Computed values

Task: estimate the SOGGA11 result for Ca2Ir2In [Immm].
Answer: D(E) averaged from about 0.4 eV below to about 0.4 eV above E_F 0.490 states/eV per atom

Task: estimate the PET-OMat-S (machine-learned potential) result for Hf2Fe7 [C2/m].
Answer: volume per atom 13.3 Å³ per atom

Task: estimate the vdW-DF2 result for Zr₄CoPt [I422, no. 97].
Answer: D(E) averaged from about 0.4 eV below to about 0.4 eV above E_F 1.268 states/eV per atom

Task: estimate the GGA-PBEsol result for Sr₂La₂CoRh [C2/m, no. 12] (2 + 2 superlattice).
Answer: formation enthalpy -0.20 eV per atom